DFT-HSE06 predicts that Bi2Li2Th in P-3m1, no. 164 (at 1 GPa) has a mean electron effective mass of 0.32 electron masses.
DFT-r2SCAN gives MgZn4Se2Te3 in R3m (+1% uniaxial strain along [11-20]) a mean electron effective mass of 0.14 electron masses.